monoclinic HfGeSi4N8 [Pm, monoclinic] was studied in PET-OMat-S (machine-learned potential) (remark: doubtful: the cell and its end members may not have kept one structure), where its ΔE_mix vs. Pm GeSi2N4 and Pm HfSi2N4 equals 21.71 meV atom⁻¹.